Within HSE06, Ga5ZnSc (P4/mmm) is found to have a density of states within about 0.4 eV of the Fermi level of 0.295 states/eV per atom.